We ran PBEsol+DMFT at 600 K with a fixed double counting, paramagnetic on CoGaNb4Te4 (space group Ibam, #72) (double counting: fixed, bands: pbesol, kelvin: 600) and found that its DMFT spectral gap in the paramagnetic state is 0.0 eV, its DMFT quasiparticle mass enhancement m*/mb is 1.67, its Sommerfeld constant per formula unit calculated within DMFT is 20.2 mJ/(mol K²), its largest PM-state long-lived site magnetic moment along one axis calculated with DMFT is 0.78 μ_B and its largest unscreened (instantaneous) local moment along one axis within DMFT is 1.74 μ_B. When Ni2Pt3 (space group P-1, #2) is calculated with PBEsol+DMFT at 600 K with a fixed double counting, paramagnetic, the DMFT spectral gap in the paramagnetic state is 0.0 eV, the DMFT quasiparticle mass enhancement m*/mb is 1.57, the Sommerfeld constant per formula unit calculated within DMFT is 37.6 mJ/(mol K²), the largest unscreened (instantaneous) local moment along one axis within DMFT is 1.07 μ_B and the largest PM-state long-lived site magnetic moment along one axis calculated with DMFT is 0.37 μ_B. We ran r2SCAN+DMFT at 600 K with a fixed double counting, paramagnetic on Ti4Fe4Rh3Sn4 (space group P-43m, #215) (double counting: fixed, bands: r2scan, kelvin: 600) and found that its DMFT spectral gap in the paramagnetic state is 0.0 eV, its largest PM-state long-lived site magnetic moment along one axis calculated with DMFT is 0.86 μ_B and its largest unscreened (instantaneous) local moment along one axis within DMFT is 1.84 μ_B. When K4MgTi3S8 (space group R-3m, #166) (double counting: fixed, bands: r2scan, kelvin: 600) is calculated with r2SCAN+DMFT at 600 K with a fixed double counting, paramagnetic, the DMFT spectral gap in the paramagnetic state is 0.0 eV, the largest PM-state long-lived site magnetic moment along one axis calculated with DMFT is 0.39 μ_B and the largest unscreened (instantaneous) local moment along one axis within DMFT is 1.45 μ_B. We ran PBEsol+DMFT at 600 K with a fixed double counting, paramagnetic on Ni8Sn (space group I4/mmm, #139) (double counting: fixed, bands: pbesol, kelvin: 600) and found that its DMFT spectral gap in the paramagnetic state is 0.0 eV, its DMFT quasiparticle mass enhancement m*/mb is 1.90, its Sommerfeld constant per formula unit calculated within DMFT is 76.9 mJ/(mol K²), its largest PM-state long-lived site magnetic moment along one axis calculated with DMFT is 0.20 μ_B and its largest unscreened (instantaneous) local moment along one axis within DMFT is 1.02 μ_B. We ran PBEsol+DMFT at 600 K with a fixed double counting, paramagnetic on Fe7Pt4Ga (space group Pmmm, #47) (double counting: fixed, bands: pbesol, kelvin: 600) and found that its DMFT spectral gap in the paramagnetic state is 0.0 eV, its largest PM-state long-lived site magnetic moment along one axis calculated with DMFT is 2.58 μ_B and its largest unscreened (instantaneous) local moment along one axis within DMFT is 2.80 μ_B. When CoPd17Si9 (space group Amm2, #38) (j: 0.3, double counting: fixed, bands: pbesol, kelvin: 600) is calculated with PBEsol+DMFT at 600 K with J = 0.3 eV and a fixed double counting, paramagnetic, the DMFT spectral gap in the paramagnetic state is 0.0 eV, the DMFT quasiparticle mass enhancement m*/mb is 1.71, the Sommerfeld constant per formula unit calculated within DMFT is 42.8 mJ/(mol K²), the largest PM-state long-lived site magnetic moment along one axis calculated with DMFT is 0.84 μ_B and the largest unscreened (instantaneous) local moment along one axis within DMFT is 1.46 μ_B. We ran r2SCAN+DMFT at 600 K with a fixed double counting, paramagnetic on CoPd2Te2 (space group Ibam, #72) (double counting: fixed, bands: r2scan, kelvin: 600) and found that its DMFT spectral gap in the paramagnetic state is 0.0 eV, its DMFT quasiparticle mass enhancement m*/mb is 1.21, its Sommerfeld constant per formula unit calculated within DMFT is 5.2 mJ/(mol K²), its largest PM-state long-lived site magnetic moment along one axis calculated with DMFT is 0.15 μ_B and its largest unscreened (instantaneous) local moment along one axis within DMFT is 1.41 μ_B. When Mn2ZnC (space group R-3m) is calculated with PBEsol+DMFT at 600 K with a fixed double counting, paramagnetic, the DMFT spectral gap in the paramagnetic state is 0.0 eV, the instantaneous local moment from dynamical mean-field theory is 2.58 μ_B and the long-lived local magnetic moment (DMFT) is 1.90 μ_B. We ran PBEsol+DMFT at 600 K with a fixed double counting, paramagnetic on Sc3MnC4 (space group Immm, #71) (double counting: fixed, bands: pbesol, kelvin: 600) and found that its DMFT spectral gap in the paramagnetic state is 0.0 eV, its DMFT quasiparticle mass enhancement m*/mb is 2.06, its Sommerfeld constant per formula unit calculated within DMFT is 19.8 mJ/(mol K²), its largest PM-state long-lived site magnetic moment along one axis calculated with DMFT is 1.17 μ_B and its largest unscreened (instantaneous) local moment along one axis within DMFT is 2.22 μ_B. We ran PBEsol+DMFT at 600 K with a fixed double counting, paramagnetic on Ti3Mn4Al (space group P4/mmm, #123) (double counting: fixed, bands: pbesol, kelvin: 600) and found that its DMFT spectral gap in the paramagnetic state is 0.0 eV, its DMFT quasiparticle mass enhancement m*/mb is 2.29, its Sommerfeld constant per formula unit calculated within DMFT is 73.5 mJ/(mol K²), its largest PM-state long-lived site magnetic moment along one axis calculated with DMFT is 1.24 μ_B and its largest unscreened (instantaneous) local moment along one axis within DMFT is 2.31 μ_B. We ran PBEsol+DMFT at 600 K with a fixed double counting, paramagnetic on dicobalt phosphide (space group Pnma, #62) (double counting: fixed, kelvin: 600) and found that its DMFT spectral gap in the paramagnetic state is 0.0 eV, its DMFT quasiparticle mass enhancement m*/mb is 1.50, its Sommerfeld constant per formula unit calculated within DMFT is 10.0 mJ/(mol K²), its largest PM-state long-lived site magnetic moment along one axis calculated with DMFT is 0.30 μ_B and its largest unscreened (instantaneous) local moment along one axis within DMFT is 1.41 μ_B.